DFT results

crystal  system  method  remark  result
amorphous Ga-Zn oxide (Ga:Zn = 1:1)  Zn atom (bonded to 4 O; 3.66 Å from the defect) at an O vacancy (charge 0; the missing O was bonded to 2 Ga and 1 Zn; nearest metals Zn at 1.6 Å, Ga at 1.6 Å, Ga at 2.7 Å, Zn at 3.7 Å and Ga at 3.7 Å)  LAK on r²SCAN geometries  such values missed their lab check; a learned potential made the glass  quadrupole coupling C_Q of ⁶⁷Zn 13.3 MHz
amorphous InGaZnO4  Zn atom (bonded to 4 O; 3.47 Å from the defect) at an O vacancy holding two H (charge +2; as one H on metal and a hydroxyl; the missing O was bonded to 3 In and 1 Zn; nearest metals Zn at 1.7 Å, In at 2.2 Å, In at 2.3 Å, In at 2.5 Å and Zn at 3.0 Å)  HSE06 on r²SCAN geometries  such values missed their lab check; a learned potential made the glass  quadrupole coupling C_Q of ⁶⁷Zn -12.7 MHz
amorphous In-Zn oxide (In:Zn = 1:3)  Zn atom (bonded to 4 O; 3.79 Å from the defect) at an O vacancy holding one H (charge -1; as H on metal; the missing O was bonded to 1 In and 3 Zn; nearest metals Zn at 2.0 Å, Zn at 2.1 Å, Zn at 2.4 Å, In at 2.5 Å and Zn at 3.1 Å)  HSE06 on r²SCAN geometries  such values missed their lab check; a learned potential made the glass; it may ionize in a larger cell; metals trap two of the electrons, and in HSE06 such forms are almost never as stable as charge +1; includes a lasting rearrangement of the glass  quadrupole coupling C_Q of ⁶⁷Zn 14.2 MHz
amorphous In-Ga-Zn-O (In:Ga:Zn = 2:1:2)  Zn atom (bonded to 5 O; 2.79 Å from the defect) at an O vacancy holding one H (charge -1; as H on metal; the missing O was bonded to 2 Ga and 1 Zn; nearest metals Zn at 1.7 Å, Ga at 1.8 Å, Ga at 2.6 Å, Zn at 2.9 Å and In at 3.2 Å)  LAK on r²SCAN geometries  such values missed their lab check; a learned potential made the glass; it may ionize in a larger cell; metals trap two of the electrons, and in HSE06 such forms are almost never as stable as charge +1; includes a lasting rearrangement of the glass  quadrupole coupling C_Q of ⁶⁷Zn 7.6 MHz
a-In-Zn-O (cation ratio In:Zn = 1:1)  Zn atom (bonded to 4 O; 3.37 Å from the defect) at an O vacancy holding one H (charge -1; as H on metal; the missing O was bonded to 1 In and 3 Zn; nearest metals Zn at 1.8 Å, Zn at 2.1 Å, In at 2.2 Å, Zn at 2.4 Å and Zn at 3.3 Å)  HSE06 on r²SCAN geometries  such values missed their lab check; a learned potential made the glass; it may ionize in a larger cell; metals trap two of the electrons, and in HSE06 such forms are almost never as stable as charge +1  quadrupole coupling C_Q of ⁶⁷Zn -11.4 MHz
a-Ga-Zn-O (cation ratio Ga:Zn = 1:5)  Zn atom (bonded to 4 O; 3.58 Å from the defect) at interstitial H (charge +1; as a hydroxyl; nearest metals Ga at 2.3 Å, Zn at 2.6 Å, Ga at 2.7 Å, Zn at 2.9 Å and Zn at 3.1 Å)  HSE06 on r²SCAN geometries  such values missed their lab check; a learned potential made the glass  quadrupole coupling C_Q of ⁶⁷Zn -16.7 MHz
amorphous In-Ga-Zn-O (In:Ga:Zn = 1:3:6)  Zn atom (bonded to 4 O; 3.63 Å from the defect) at interstitial H (charge -1; as H on metal; nearest metals Ga at 1.6 Å, In at 2.4 Å, Zn at 2.9 Å, Ga at 2.9 Å and Ga at 3.0 Å)  HSE06 on r²SCAN geometries  such values missed their lab check; a learned potential made the glass; usually not the lowest form at this charge  quadrupole coupling C_Q of ⁶⁷Zn -17.9 MHz
amorphous In-Ga-Zn-O (In:Ga:Zn = 1:1:2)  Zn atom (bonded to 4 O at 1.86 to 2.06 Å), quenched, defect-free, sample ID 6  r²SCAN with semicore states  such values missed their lab check; a learned potential made the glass  quadrupole coupling C_Q of ⁶⁷Zn -27.3 MHz
amorphous In-Ga-Zn-O (In:Ga:Zn = 4:2:3)  Zn atom (bonded to 4 O; 3.20 Å from the defect) at an O vacancy (charge 0; the missing O was bonded to 1 In and 2 Ga; nearest metals Ga at 1.5 Å, In at 1.7 Å, Ga at 2.9 Å, In at 3.0 Å and Zn at 3.2 Å)  LAK on r²SCAN geometries  such values missed their lab check; a learned potential made the glass  quadrupole coupling C_Q of ⁶⁷Zn 20.4 MHz
amorphous In-Ga-Zn-O (In:Ga:Zn = 3:1:2)  Zn atom (bonded to 4 O; 3.87 Å from the defect) at an O vacancy holding two H (charge +2; as one H on metal and a hydroxyl; the missing O was bonded to 2 In, 1 Ga and 1 Zn; nearest metals In at 2.0 Å, In at 2.2 Å, Ga at 2.2 Å, Zn at 2.9 Å and Ga at 3.4 Å)  r²SCAN  such values missed their lab check; a learned potential made the glass; the sign means little, as η is near 1  quadrupole coupling C_Q of ⁶⁷Zn -25.4 MHz; field-gradient asymmetry η 0.99
a-In-Zn-O (cation ratio In:Zn = 1:2)  Zn atom (bonded to 4 O at 1.91 to 2.16 Å), quenched, defect-free, sample ID 1  LAK on r²SCAN geometries  such values missed their lab check; a learned potential made the glass  quadrupole coupling C_Q of ⁶⁷Zn -17.5 MHz
amorphous In-Ga-Zn-O (In:Ga:Zn = 1:1:4)  Zn atom (bonded to 4 O; 3.20 Å from the defect) at an O vacancy (charge +2; the missing O was bonded to 1 In and 3 Zn; nearest metals In at 2.0 Å, Zn at 2.4 Å, Zn at 2.4 Å, Zn at 2.5 Å and Zn at 3.1 Å)  LAK on r²SCAN geometries  such values missed their lab check; a learned potential made the glass  quadrupole coupling C_Q of ⁶⁷Zn 32.4 MHz
a-Ga-Zn-O (cation ratio Ga:Zn = 5:1)  Zn atom (bonded to 4 O; 3.50 Å from the defect) at interstitial H (charge +1; as a hydroxyl; nearest metals Ga at 2.5 Å, Zn at 2.6 Å, Ga at 2.8 Å, Ga at 3.4 Å and Zn at 3.5 Å)  LAK on r²SCAN geometries  such values missed their lab check; a learned potential made the glass; includes a lasting rearrangement of the glass  quadrupole coupling C_Q of ⁶⁷Zn 22.9 MHz
amorphous In-Ga-Zn oxide (In:Ga:Zn = 5:1:3)  Zn atom (bonded to 4 O; 2.50 Å from the defect) at interstitial H (charge -1; as H on metal; nearest metals Zn at 1.7 Å, In at 1.7 Å, Zn at 2.5 Å, In at 3.1 Å and In at 3.3 Å)  HSE06 on r²SCAN geometries  such values missed their lab check; a learned potential made the glass; usually not the lowest form at this charge  quadrupole coupling C_Q of ⁶⁷Zn 14.2 MHz
amorphous In-Ga-Zn oxide (In:Ga:Zn = 5:1:6)  Zn atom (bonded to 4 O; 3.47 Å from the defect) at interstitial H (charge -1; as a hydroxyl; nearest metals Zn at 2.3 Å, Zn at 2.4 Å, In at 2.7 Å, In at 2.7 Å and In at 3.1 Å)  LAK on r²SCAN geometries  such values missed their lab check; a learned potential made the glass; metals trap two of the electrons, and in HSE06 such forms are almost never as stable as charge +1; includes a lasting rearrangement of the glass  quadrupole coupling C_Q of ⁶⁷Zn 19.9 MHz
amorphous Ga-Zn oxide (Ga:Zn = 1:2)  Zn atom (bonded to 4 O at 1.98 to 2.01 Å), defect-free, quenched sample 2  r²SCAN  such values missed their lab check; a learned potential made the glass  quadrupole coupling C_Q of ⁶⁷Zn -15.3 MHz; field-gradient asymmetry η 0.41